Computed values

rhombohedral Sn2Pb2SeTe3 (space group R-3m), (10-10) surface, 5.1 Å slab | HSE12 | theoretical smallest direct gap 1.145 eV
monoclinic Pd4TiHfO12 (space group C2/m) | HSE06 | avg. distance from Ti to its 6 NNs 2.001 Å | avg. distance from Hf to its 6 NNs 2.066 Å
tetragonal TlLa5S4 (space group I4/m) | SOGGA | electronic density of states near the Fermi level (within about 0.4 eV) 0.484 states/eV per atom
tetragonal In3CuSr (space group I4mm), (100) surface, 6.7 Å slab | HSE06 (remark: doubtful: it includes the strain energy of another functional's geometry) | surface formation energy 0.74 J/m^2
L10 RhV, (110) surface, 9.5 Å slab | BEEF-vdW | electronic density of states near the Fermi level (within about 0.2 eV) 1.153 states/eV per atom
tetragonal VTaCu6Te8 (space group P-4m2), neutral Te monovacancy (v_Te) (next to 3 Cu and 1 V), 32-atom cell, μi = μi(pure element) | vdW-DF-C09 (remark: doubtful: it includes the strain energy of another functional's geometry) | E_f 2.74 eV
AgBi2O3F (space group P21/m), Mg substituting for Ag, 1 in 4 | MACE-MPA-0 (machine-learned potential) | substitution energy -3.58 eV
B20 nickel monosilicide, Be incorporated on the Si sublattice (Be_Si), on 1 of 16 sublattice sites | PET-OMat-S (machine-learned potential) | substitution energy -1.00 eV
monoclinic Al2B4As3PSb2 (space group Cm) | PET-OMAD-S (machine-learned potential) | incompressibility 93 GPa
Fe2P2O7, (010) film, about 12 Å thick | GGA-PBEsol | largest local magnetic moment (spin contribution) 3.473 μB
tetragonal RhLaBa2 (space group P4/nmm), (101) surface, 4.0 Å slab | SOGGA | theoretical band gap 0.00 eV
ScTeS (space group Cmcm), neutral Te-on-Sc antisite, 36-atom cell, from the pure elements | r²SCAN | E_f 5.24 eV
elpasolite CrNaK2F6, (110) surface, 5.8 Å slab | r²SCAN | net spin moment 0.30 Bohr magnetons per atom
orthorhombic Zn3AuCa (space group Cmcm) | GGA-PBEsol | incompressibility 73 GPa
rhombohedral V2Zr2HfN5 (space group R-3m) | r²SCAN (remark: not the ground state; doubtful) | a-axis length 3.146 Å | lattice parameter c 37.28 Å
BaZrNb2O8 (space group P-3m1) | HSE06 | theoretical smallest direct gap 5.780 eV
RhPd3Te6 (space group R3), In substituting for Pd (site 2 of 3), 1 in 12 | GGA-PBEsol | a-axis length 6.972 Å | lattice parameter c 17.11 Å | average distance from the dopant site to its 7 nearest neighbors 3.049 Å | ΔV_atom/V_atom 3.170 %
Pt2Pd12CdAg (space group I4/mmm) | r2SCAN-L (remark: doubtful: it includes the strain energy of another functional's geometry) | formation energy from the elements -0.08 eV atom⁻¹
tetragonal Ga4V2Zr (space group I4/mmm) | PET-OMat-S (machine-learned potential) | volume per atom 15.7 Å^3/atom
IrSF, Pb incorporated on the Ir sublattice (Pb_Ir) in a sheet, on 1 of 12 sublattice sites | HSE12s | theoretical widest gap in the density of states around EF 1.760 eV | total magnetic moment per cell 1 μB | largest local magnetic moment (spin contribution) 0.286 μB
monoclinic TiZr2N2 (space group C2/m) | r2SCAN+D3(BJ) | electronic density of states near the Fermi level (within about 0.2 eV) 0.388 states/eV per atom
K3AuSe2 (space group R-3c), neutral Se-on-Au antisite, 24-atom cell, from the pure elements | MACE-MPA-0 (machine-learned potential) | E_f 0.21 eV
monoclinic Co3FeSi2 (space group C2/m) | GGA-PBEsol | electronic density of states near the Fermi level (within about 0.4 eV) 0.904 states/eV per atom | spin polarization near the Fermi level -37.77 % | largest local magnetic moment (spin contribution) 2.441 μB | formation energy referenced to the P-3m1 phases of Fe2Si and Co2Si 0.661 meV/atom
MoMnAs, (110) film, about 8 Å thick (on the ordered crystal's own axes), with Ti for the outermost Mn | r²SCAN | electronic density of states near the Fermi level (within about 0.2 eV) 0.559 states/eV per atom
MgTi (space group P4/nmm), (101) surface, 13.7 Å film | LDA (remark: doubtful: it includes the strain energy of another functional's geometry) | surface formation energy 1.44 J/m^2
Pd4In3Al (space group P4/mmm) | HSE06 | electronic density of states near the Fermi level (within about 0.2 eV) 0.265 states/eV per atom
Mo3B2 (space group P4/mbm) | r²SCAN | electronic density of states near the Fermi level (within about 0.4 eV) 0.486 states/eV per atom
tetragonal Ga4RhIr2 (space group I4/mmm), Co incorporated on the Rh sublattice (Co_Rh), on 1 of 4 sublattice sites | BEEF-vdW (remark: doubtful: it includes the strain energy of another functional's geometry) | substitution energy 0.92 eV
tetragonal CrBO4 (space group I-4), (100) surface, 4.6 Å slab | MS1 | largest local magnetic moment (spin contribution) 1.057 μB
orthorhombic iron dinitride (FeN2) (space group Pnnm), (010) surface, 11.4 Å slab | r²SCAN | E_vac − EF 3.76 eV
tetragonal AlCo2 (space group I4/mcm) | r²SCAN | net spin moment 0.96 Bohr magnetons per atom
tetragonal CoBaSi (space group P4/nmm), (100) surface, 9.7 Å slab | GGA-PBEsol | net spin moment 0.05 Bohr magnetons per atom